First-principles data

β-Si<sub>3</sub>N<sub>4</sub>(0001) surface terminated with 6.0 NH<sub>2</sub> and 6.0 NH per nm², band of the Si-N stretch of NH2 bonded to Si (mixed with the bend of NH bonded to two Si; motion of the slab's own bonds; 2 modes per cell) at the reacting site after the step N-HfCl3* + NH3 → N-HfCl2(NH2)* + HCl (earlier: HfCl4 binds at N-H and loses Cl as HCl), 1.5 nm² cell; r2SCAN+rVV10 (remark: such values missed their lab check in r2SCAN+rVV10; the product may have lower forms); lowest harmonic normal-mode frequency within the band: 805 cm^-1; harmonic wave number of the uppermost mode in the band: 828 cm^-1
hexagonal tungsten carbide [P-6m2], vacancy-mediated migration of zinc, on C's site, paired with a vacancy of C; optB86b-vdW on r2SCAN geometries (remark: not checked against measurements; activation energies built on it missed their lab check); migration barrier within the (001) plane: 2.86 eV; upper bound on the barrier to 3D long-range migration, E<sub>m</sub>: 5.69 eV; energy of the highest solute–vacancy exchange transition state above the lowest-energy solute–vacancy pair: 1.19 eV
Si dangling bond (backed by two Si and one Ge) with added Cl near the interface of SiO2 on Si0.5Ge0.5(001) strained to Si, 0.8 Å into the Si0.5Ge0.5 from interface 2; r2SCAN (remark: one site in one model; the site was built around H, so may be tight; a lower structure may be missing; not checked against measurements); binding energy with respect to atomic Cl (positive = exothermic binding), q = 0 → 0: 3.45 eV; chlorine binding energy referenced to the free atom (Fermi energy at the Si<sub>0.5</sub>Ge<sub>0.5</sub> valence-band maximum, positive if favourable): 3.45 eV; E<sub>bind</sub>(Cl) (isolated-atom reference, exothermic positive, E<sub>F</sub> at midgap of Si<sub>0.5</sub>Ge<sub>0.5</sub>): 3.44 eV; Cl binding energy relative to the gas-phase atom (positive when bound, electron chemical potential at the Si<sub>0.5</sub>Ge<sub>0.5</sub> CBM): 3.23 eV
bare ZrN(100) surface, ordered monolayer of the thiol C8H18S (R-SH → RS* + ½ H2, R = octyl), 4.77 molecules per nm², 1 per cell; rev-vdW-DF2 (remark: not checked against measurements); ΔE<sub>rxn</sub> per molecule (vs uncoated surface + gas, negative if favourable): -2.46 eV; monolayer formation energy per unit area from the uncoated surface and the gas (negative if favourable): -11.8 eV/nm²; work function of the bare surface: 2.73 eV
hydroxylated monoclinic HfO<sub>2</sub>(-111), with 2.3 terminal OH and 2.3 bridging OH per nm², reaction O-H* + SiH3Me → O-SiH2Me* + H2 (first ligand exchange), 1.31 nm² cell; transition-state theory on r2SCAN+rVV10 (remark: this method missed its lab check on barriers); lg(k/s⁻¹) for passage over the barrier from the adsorbed state at 300 °C: 6.1; lg(k/s⁻¹) for passage over the barrier from the adsorbed state at 400 °C: 7.1
4H-silicon carbide, hydrogen interstitial complexed with vanadium incorporated on the silicon sublattice, on the hexagonal site of Si, net spin 2 μB at charge 0 and 1 μB at charge -1, in a metastable form at charge 0; HSE06; acceptor ionization energy (0/1-): 1.99 eV; (0/1-) defect level below the bottom of the conduction band: 1.16 eV
zinc-blende GaAs [F-43m], Cr on Ga's site, neutral, 3 unpaired electrons, 1e20 defects/cm³; PBEsol (partly with r2SCAN force constants) + T-matrix and Boltzmann transport (remark: the same calculation in r2SCAN missed its lab check; leaves out scattering by the defect's spin or reorientation; rough, as its electronic state depends on the k-points); mode-averaged phonon scattering rate at 0.5 THz due solely to defect-induced mass disorder: 0.00088 ns⁻¹; mode-averaged phonon scattering rate at 1 THz due solely to defect-induced mass disorder: 0.018 ns⁻¹; mode-averaged phonon scattering rate at 1.5 THz due solely to defect-induced mass disorder: 0.16 ns⁻¹; mode-averaged phonon scattering rate at 2 THz due solely to defect-induced mass disorder: 1.2 ns⁻¹; mode-averaged phonon scattering rate at 3 THz due solely to defect-induced mass disorder: 4.1 ns⁻¹; mode-averaged phonon scattering rate at 4 THz due solely to defect-induced mass disorder: 0.59 ns⁻¹
the reaction Mo(C6H6)(CO)3* + O* → Mo(cyclo[CCHCHCHCHCH])(CO)3* + OH* on Mo(110) precovered with 9.1 O per nm², 1.75 nm² cell; r2SCAN+rVV10//rev-vdW-DF2 (remark: the same calculation in rev-vdW-DF2 missed its lab check on clean surfaces' barriers; the barrier may be far too high, as the path may not begin at the reactant's lowest pose); E<sub>TS</sub> − E<sub>IS</sub>, with the reactants adsorbed separately as the initial state: 3.01 eV
α-AlF<sub>3</sub>(01-12) carrying one AlF<sub>3</sub> adspecies, reaction Al(PEt3)2* + 3 F* → AlF3(PEt3)2(g) at the added Al atom (originally bonded to 5 F), 1.92 nm² cell; HSE06-D3(BJ)//r2SCAN+rVV10 (remark: not checked against measurements; a state may be metastable); energy to desorb the etch product: 3.66 eV
a-InZnO (In:Zn = 1:1), hydroxyl's O at interstitial H (charge +1); HSE06 ΔSCF on r2SCAN geometries (remark: a learned potential made the glass; some sites aren't minima in HSE06; some sites include a lasting rearrangement of the glass); O 1s XPS BE shift variability between sites (1 SD, n = 28): 0.40 eV
wurtzite GaN [P63mc], Mn on Ga's site next to Sc on Ga's site, charge 0, spin 2, about Cs symmetry, nucleus: Ga with 4 N at 1.94 to 1.95 Å, 3.13 Å from the atom with the most spin, mean of 2 alike; DD-PBE0 on HSE06 geometries; nuclear quadrupole coupling constant (NQCC) of gallium-69: -2.56 MHz; Voronoi atomic spin population ρ: 0.010 electrons
the reaction Ta(CH3)2(NH)Cl2* → Ta(CH3)(NH)Cl2* + CH3* on N-terminated ε-TaN(10-11); rev-vdW-DF2 (remark: this method puts whole depositions too far uphill); ΔE<sub>r</sub> (each adsorbed species calculated separately): -1.18 eV
bare Ta(110) slab, surface Ta atom (bonded to H and 10 Ta, and to Si of the adsorbate; 0.1 Å above the adsorbate-free surface's top heavy atom; one of 4 alike) beside the adsorbed product of the step Si2H6 → SiH3* + SiH3*, coverage 0.81 per nm²; PBEsol ΔSCF on r2SCAN+rVV10 geometries (remark: its lab check passed, but had no case like this; the product may have lower forms); Ta 4f7/2 binding energy (referenced to the Fermi level, calibrated to one measured line): 21.87 eV; tantalum 4f7/2 core-electron binding energy shift (ΔCEBE) from the same level in the substrate: 0.30 eV
surface reaction H<sub>2</sub>(a) → 2 H(a) on iridium (211) precovered with 2.2 MeCp per square nanometre, 1.82 nm² cell; r2SCAN+rVV10//rev-vdW-DF2 (remark: the same calculation in rev-vdW-DF2 missed its lab check on clean surfaces' barriers; it may split as it lands; the barrier may be too high, as the path starts above the reactants' lowest state; the saddle is mainly another motion than the bond's breaking); activation energy from the adsorbed reactant: 0.43 eV
the reaction Ni(acac)2* → Ni(acac)* + acac* on Al/Ni-terminated NiAl(110) precovered with 21.9 Ni per nm², 1.64 nm² cell, acac: acetylacetonate; optB88-vdW//rev-vdW-DF2 (remark: the same calculation in rev-vdW-DF2 missed its lab check on clean surfaces' barriers; only an estimate, as no saddle converged; it binds differently on the clean surface; the clean surface's value is doubtful); ΔE<sub>TS</sub> relative to the clean surface (gas-phase reference for both): -0.65 eV
amorphous 3:1:2 indium-gallium-zinc oxide, Zn atom (bonded to 3 O and 1 H; to 4 O without the defect; 1.88 Å from the defect) at an O vacancy holding two H (charge +2; as one H on metal and a hydroxyl; the missing O was bonded to 1 In and 2 Zn; nearest metals Zn at 1.9 Å, Zn at 2.0 Å, In at 2.1 Å, In at 3.3 Å and Ga at 3.4 Å); r2SCAN (remark: not checked against measurements; a learned potential made the glass; without the cell's charged background, about 0.2 eV higher per unit of positive charge; with the core hole its sign may differ); initial-state chemical shift of the Zn 1s binding energy from its mean in the defect-free film: 1.10 eV; initial-state Zn 1s core-level binding energy shift relative to the same atom in the defect-free structure: 1.09 eV
Ge(100)-(2×1) with 0.5 ML OH and 0.5 ML H (one of each on every dimer, OH all on one side of the row), band of the C-C stretch of CH3 bonded to C (mixed with the N-C stretch of CH3 bonded to N; the highest in wavenumber of 3 such; one mode per cell) at the reacting site after the step O-H* + Hf(NEtMe)4 → O-Hf(NEtMe)3* + HNEtMe, 1.3 nm² cell; PBEsol (remark: the product may have lower forms); mean bond distance of the stretching bonds: 1.514 angstrom
amorphous GeSe2, one N2 molecule, at one cell's bottleneck, centred 2.51 Å from the nearest atom of the undisturbed glass, closest contact N to Se 3.03 Å; PBE0-D3(BJ) on r2SCAN+rVV10 geometries (remark: not checked against measurements; a learned potential made the glass; the top is approximate, as no saddle converged); permeation activation energy E<sub>P</sub> (maximum along the most favorable pathway through the glass, measured from the free gas): 0.49 eV; E<sub>a</sub> for diffusion (highest transition state on the easiest route through the glass vs. the most stable site): 0.73 eV
cyclo[CH(SiI3)CHCHCHCH] adsorbed on Mo/Si-terminated tetragonal MoSi2(110); detailed balance with unit sticking on RPBE//rev-vdW-DF2 (remark: the same calculation in rev-vdW-DF2 missed its lab check on binding energies; some starts fell apart, so it may be short-lived); log10 of the desorption rate constant in s⁻¹ at 200 °C: 6.6; log10 of the desorption rate constant in s⁻¹ at 300 °C: 8.6; log10 of the desorption rate constant in s⁻¹ at 400 °C: 10.0
rhombohedral indium gallium zinc oxide [R3m], scandium incorporated on the gallium sublattice, ordered model, neutral, 1e20 defects/cm³, 300 K, relaxation-time approximation; r2SCAN + T-matrix and Boltzmann transport (remark: this method missed its lab check; the real, disordered material conducts heat much less well); phonon MFP at 50% thermal conductivity accumulation: 150 nm
amorphous 1:3:6 indium-gallium-zinc oxide, Ga atom (bonded to 5 O; 3.97 Å from the defect) at an O vacancy with one H 2.4 Å away (charge -1; as H on metal; the missing O was bonded to 2 In, 1 Ga and 1 Zn; the metals nearest to the vacant site are In at 1.7 Å, Ga at 1.9 Å, Zn at 2.3 Å, In at 2.6 Å and Zn at 3.4 Å); r2SCAN (remark: not checked against measurements; a learned potential made the glass; it may ionize in a larger cell; metals trap two of the electrons, and in HSE06 such forms are almost never as stable as charge +1; without the cell's charged background, about 0.2 eV higher per unit of positive charge; with the core hole its sign may differ); initial-state chemical shift of the Ga 1s binding energy from its mean in the defect-free film: -0.21 eV; initial-state Ga 1s core-level binding energy shift relative to the same atom in the defect-free structure: 0.05 eV
one N atom on free-standing monolayer h-BN with a 21.8° tilt boundary of pentagons and heptagons, with B-B bonds, the relaxed defect's two sides differ, and one is called the upper, at the transition state for passing through; r2SCAN+rVV10 (remark: bonds of the sheet break open; changing places with one of the sheet's atoms may be far easier); total magnetization: 1 Bohr magnetons
α-cristobalite SiO<sub>2</sub>(101) surface with 4.9 single silanol groups per nm², band of the Si-O stretch of OH bonded to Si (mixed with the bend of OH bonded to Si; motion of the slab's own bonds; 6 modes per cell) at the reacting site before the step O-H* + Mo(NMe2)4 → O-Mo(NMe2)3* + HNMe2, 1.6 nm² cell; r2SCAN+rVV10 (remark: such values missed their lab check in r2SCAN+rVV10); harmonic vibrational frequency (intensity-weighted average): 916 cm^-1; vibrational wavenumber in the harmonic approximation with hydrogen exchanged for deuterium: 879 cm^-1
unfunctionalized (0001) face of hexagonal La<sub>2</sub>O<sub>3</sub>, surface O atom (bonded to 3 La, and to Si of the adsorbate; 0.6 Å above the adsorbate-free surface's top heavy atom) beside reacted SiCl4 (split into Cl3Si (on La and O) and Cl (on La)), coverage 0.83 per nm²; HSE06 ΔSCF on r2SCAN+rVV10 geometries (remark: its lab check passed, but had no case like this; other products may be lower; a little less sure, as it converged slowly); O 1s BE (vs. E<sub>vac</sub> of the adsorbate-free surface, one-point calibration to experiment): 536.06 eV